| formula | case | theory | heat of solution of Pt on C's site [eV] | heat of solution of Pt on C's site at saturation [eV] | change of volume by one atom of Pt on C's site [Å³] |
|---|---|---|---|---|---|
| B1 zirconium carbide | dilute Pt impurity | r²SCAN | 2.03 | 3.73 | 16.9 |